- zirconia (P4_2/nmc, #137): r2SCAN frequency of the lowest Γ-point optical mode (negative values denote imaginary frequencies) 102.9 1/cm
- MoN2Ti (P4/mmm, #123): MACE-MPA-0 (machine-learned potential) frequency of the lowest Γ-point optical mode (negative values denote imaginary frequencies) -162.5 1/cm
- CoSi4W (P4/mmm, #123): SevenNet-l3i5 (machine-learned potential) frequency of the lowest Γ-point optical mode (negative values denote imaginary frequencies) 153.1 1/cm
- HgK4P2 (R-3m, #166): LDA frequency of the lowest Γ-point optical mode (negative values denote imaginary frequencies) 52.36 1/cm
- β-lithium aluminide, under biaxial strain of +1% in the (111) plane: PBEsol frequency of the lowest Γ-point optical mode (negative values denote imaginary frequencies) 261.5 1/cm
- barium carbonate (R3m, #160): MACE-MPA-0 (machine-learned potential) frequency of the lowest Γ-point optical mode (negative values denote imaginary frequencies) 121.5 1/cm
- θ-Al2O3 (C2/m), +3% biaxial strain in the (001) plane, other dimensions held: PBEsol frequency of the lowest Γ-point optical mode (negative values denote imaginary frequencies) 188.0 1/cm
- A-type lanthanum oxide, under biaxial strain of +1% in the (0001) plane: PBE frequency of the lowest Γ-point optical mode (negative values denote imaginary frequencies) 97.67 1/cm, ⟨ε∞⟩ 4.768 [experiment: unstrained La2O3 (P-3m1): electronic permittivity 4 (refractive index squared)]
- ordered CdS0.6Se0.2Te0.2 (Imm2, #44): Stillinger-Weber (force field) frequency of the lowest Γ-point optical mode (negative values denote imaginary frequencies) 54.11 1/cm
- ordered Ge0.25Si0.75 (P-4m2, #115): PET-OMAD-S (machine-learned potential) frequency of the lowest Γ-point optical mode (negative values denote imaginary frequencies) 114.1 1/cm
- hcp ruthenium (P6_3/mmc, #194): WC frequency of the lowest Γ-point optical mode (negative values denote imaginary frequencies) 195.1 1/cm
- BiScSe2Te (R3m, #160): r2SCAN+rVV10 frequency of the lowest Γ-point optical mode (negative values denote imaginary frequencies) 43.20 1/cm
- gallium phosphide (R-3m, #166): PBE frequency of the lowest Γ-point optical mode (negative values denote imaginary frequencies) 69.60 1/cm
- silver hexafluorosilicate (Fm-3m, #225): SevenNet-0 (machine-learned potential) frequency of the lowest Γ-point optical mode (negative values denote imaginary frequencies) -98.71 1/cm
- Ga2AlAs2Sb (I-4m2), +1% biaxial strain in the (001) plane: PBEsol+D3(BJ) frequency of the lowest Γ-point optical mode (negative values denote imaginary frequencies) 55.86 1/cm
- B2PN (P-4m2): r2SCAN frequency of the lowest Γ-point optical mode (negative values denote imaginary frequencies) 427.8 1/cm
- ScInO3 (R3c), -4.5% biaxial strain in the (0001) plane, other dimensions held: PET-OMAD-S (machine-learned potential) frequency of the lowest Γ-point optical mode (negative values denote imaginary frequencies) 144.7 1/cm
- La2MnO10Ti3 (I-4m2, #119): SevenNet-0 (machine-learned potential) frequency of the lowest Γ-point optical mode (negative values denote imaginary frequencies) 48.65 1/cm
- MoSSe, 2D slab, strained +1.2% along both in-plane axes: PET-OMAD-S (machine-learned potential) frequency of the lowest Γ-point optical mode (negative values denote imaginary frequencies) 121.2 1/cm
- aluminum chloride (Pm-3m, #221): PBE frequency of the lowest Γ-point optical mode (negative values denote imaginary frequencies) -50.77 1/cm, ⟨ε∞⟩ 3.533
- Al3AsPSb (P3m1, #156), -1% [11-20] uniaxial strain: PBE frequency of the lowest Γ-point optical mode (negative values denote imaginary frequencies) 54.05 1/cm
- 4H-SiC (P63mc), +1.5% biaxial strain in the (0001) plane: RPBE frequency of the lowest Γ-point optical mode (negative values denote imaginary frequencies) 193.7 1/cm
- CrLiRu2 (Fm-3m, #225): PET-MAD-S 1.6 (machine-learned potential) frequency of the lowest Γ-point optical mode (negative values denote imaginary frequencies) 154.1 1/cm
- rocksalt hafnium carbide, under biaxial strain of -0.8% in the (001) plane: PET-OMat-S (machine-learned potential) frequency of the lowest Γ-point optical mode (negative values denote imaginary frequencies) 358.8 1/cm
- ordered In0.5Al0.5As0.5P0.5 (R3m, #160): SevenNet-l3i5 (machine-learned potential) frequency of the lowest Γ-point optical mode (negative values denote imaginary frequencies) 77.68 1/cm
- cuprite (cuprous oxide), under biaxial strain of +1.5% in the (001) plane: PBEsol frequency of the lowest Γ-point optical mode (negative values denote imaginary frequencies) 64.18 1/cm
- ordered MgS0.5Te0.375Se0.125 (P3m1, #156): PET-OMat-S (machine-learned potential) frequency of the lowest Γ-point optical mode (negative values denote imaginary frequencies) 35.57 1/cm
- ordered MgS0.5Se0.5 (P3m1, #156), +2% [0001] uniaxial strain: PBEsol frequency of the lowest Γ-point optical mode (negative values denote imaginary frequencies) 68.07 1/cm, ⟨ε∞⟩ 4.434
- cubic gallium arsenide, [110], [001] shear strain component = +3%: bond-order (force field) frequency of the lowest Γ-point optical mode (negative values denote imaginary frequencies) 304.8 1/cm
- CNZr2 (P4/mmm, #123): LDA frequency of the lowest Γ-point optical mode (negative values denote imaginary frequencies) 219.8 1/cm
- CaF2-type cobalt disilicide, under biaxial strain of -2.25% in the (111) plane: PET-OMAD-S (machine-learned potential) frequency of the lowest Γ-point optical mode (negative values denote imaginary frequencies) 329.1 1/cm
- TiW (Cmmm, #65): r2SCAN frequency of the lowest Γ-point optical mode (negative values denote imaginary frequencies) 148.7 1/cm